{"formula": "tungsten silicide (WSi₂)", "sg": "I4/mmm", "case": "interstitial carbon (Cᵢ) diffusion, C surrounded by 4 Si and 4 W at the rate-determining saddle point for three-dimensional diffusion", "xc": "r2SCAN meta-GGA", "vibrational energy ħω of C in the fixed host (lower of two modes across the path) [meV]": 61, "vibrational energy ħω of C in the fixed host (higher of two modes across the path) [meV]": 61}